Simulation summary

Compound  Symmetry  Case  Theory  Computed band gap [eV]
Sc2InN3 (scandium indium nitride)  Immm  uniaxial strain ε = -1.2% along [100]  hybrid DFT (HSE06)  2.26